DFT results

With r2SCAN+rVV10+SOC, we obtain for NbWTe4 (P-3m1) a density of states within about 0.4 eV of the Fermi level of 0.443 states/eV per atom.
With HSE06 hybrid DFT, we obtain for a (001) film of Ag2In (about 12 Å thick ({0001} on the underlying hexagonal axes), with Ga for the outermost In) a theoretical band gap of 0.00 eV.
Calculations on Hf substituting for Zr in Zr2ZnGa3 (R-3m) (1 in 8) with PET-MAD-S 1.6 (machine-learned potential) yield a substitution energy of 0.41 eV.
Calculations on Sc4GeN3 (P63/mmc) with PET-OMat-S (machine-learned potential) yield a bulk modulus of 144 GPa.
Calculations on Sr2Ca2Si3GeN4 (Pm) with HSEsol yield a density of states within about 0.4 eV of the Fermi level of 0.161 states/eV per atom.
Calculations on TaAl (P63/mmc) with r2SCAN meta-GGA yield a lattice constant a of 2.923 Å and a lattice constant c of 9.216 Å.
Calculations on a free-standing 2D crystal of TlNbOBr4 (C2) (2 layers) with SCAN+rVV10 yield a theoretical band gap of 1.44 eV.
Calculations on Br_{F} (site 1 of 5) in NaHf2VF11 (C2/m) (1 in 22) with r2SCAN+D3(BJ) yield a net spin moment of the cell of 6 μB and a largest spin moment on one atom of 2.429 μB.
Calculations on Y substituting for Mo in scheelite-type SrMoO4 (I41/a) (12.5% Y) with HSE06 hybrid DFT yield a theoretical widest gap near the Fermi level of 2.587 eV, a theoretical gap between filled and empty levels of 1.018 eV, a net spin moment of the cell of 3 μB and a largest spin moment on one atom of 0.673 μB.
With PET-OMAD-S+D3(BJ) (machine-learned potential), we obtain for a free-standing 2D crystal of WMoS2Te2 (P2/m) (1 layer) an energy of formation of -0.35 eV/atom.
With optB88-vdW, we obtain for the (100) surface of Ga4AlN3P2 (C2) (15.4 Å film) a theoretical band gap of 0.59 eV.
With DFT (PBEsol), we obtain for Sr_{Sb}⁰ in double perovskite Sr2InSbO6 (40-atom cell, from the pure elements) (remark: doubtful) a defect formation energy of 5.10 eV.